When a single K atom adsorbed on Cu(100) is calculated with transition-state theory on r2SCAN+rVV10 (remark: this method missed its lab check on barriers; only a scale, as the barrier is under 3 kT), the hopping rate per path in the easiest direction at 25 °C is 3e+11 s⁻¹, the hopping rate per path in the easiest direction at 100 °C is 3.8e+11 s⁻¹, the hopping rate per path in the easiest direction at 250 °C is 5.1e+11 s⁻¹ and the hopping rate per path in the easiest direction at 400 °C is 6e+11 s⁻¹.
We ran transition-state theory on r2SCAN+rVV10 on a single Ru adatom on Ru(0001) with a quarter monolayer of O (remark: not checked against measurements; the adatom is metastable, as it's lower once it enters or rearranges the surface; the slab's magnetism may be an artefact; the added element's arrangement is assumed; the prefactor is assumed, and may be tenfold off) and found that its hopping rate per path in the easiest direction at 25 °C is 2500 s⁻¹, its hopping rate per path in the easiest direction at 100 °C is 240000 s⁻¹, its hopping rate per path in the easiest direction at 250 °C is 4.8e+07 s⁻¹ and its hopping rate per path in the easiest direction at 400 °C is 9.6e+08 s⁻¹.